{"formula": "SrLaGe4", "sg": "P6/mmm", "case": "(11-20) surface, 8.7 Å film", "xc": "DFT-LDA", "mean distance to the closest neighbouring atom [Å]": 2.731, "film thickness t from the outermost nuclear positions [Å]": 6.535, "min. internuclear distance [Å]": 2.480}
{"formula": "FeB-type YPt (0 1 0) surface", "sg": "Pnma", "case": "thickness t = 9.0 Å", "xc": "GGA-PBEsol", "mean distance to the closest neighbouring atom [Å]": 2.822, "film thickness t from the outermost nuclear positions [Å]": 6.523, "min. internuclear distance [Å]": 2.813}
{"formula": "W3Ni (1 1 1) surface", "sg": "Pm-3m", "case": "thickness t = 8.9 Å", "xc": "GGA-PBEsol", "mean distance to the closest neighbouring atom [Å]": 2.676, "film thickness t from the outermost nuclear positions [Å]": 6.574, "min. internuclear distance [Å]": 2.671}
{"formula": "Al3Zn (1 1 1) surface", "sg": "Pm-3m", "case": "thickness t = 9.3 Å", "xc": "GGA-PBE", "mean distance to the closest neighbouring atom [Å]": 2.809, "film thickness t from the outermost nuclear positions [Å]": 6.934, "min. internuclear distance [Å]": 2.789}
{"formula": "NaNbS2", "sg": "P63/mmc", "case": "(10-10) surface, 5.9 Å film", "xc": "GGA-PBE", "mean distance to the closest neighbouring atom [Å]": 2.534, "film thickness t from the outermost nuclear positions [Å]": 4.778, "min. internuclear distance [Å]": 2.461}
{"formula": "ordered Ga0.2Al0.8Sb (0 1 0) surface", "sg": "Imm2", "case": "thickness t = 10.9 Å", "xc": "r²SCAN", "mean distance to the closest neighbouring atom [Å]": 2.658, "film thickness t from the outermost nuclear positions [Å]": 9.239, "min. internuclear distance [Å]": 2.640}
{"formula": "InBi (11-20) surface", "sg": "P63/mmc", "case": "thickness t = 8.7 Å", "xc": "GGA-PBE", "mean distance to the closest neighbouring atom [Å]": 3.153, "film thickness t from the outermost nuclear positions [Å]": 7.795, "min. internuclear distance [Å]": 3.137}
{"formula": "Sc4InN5", "sg": "I4/mmm", "case": "(110) surface, 9.1 Å film", "xc": "r²SCAN", "mean distance to the closest neighbouring atom [Å]": 2.197, "film thickness t from the outermost nuclear positions [Å]": 6.944, "min. internuclear distance [Å]": 2.166}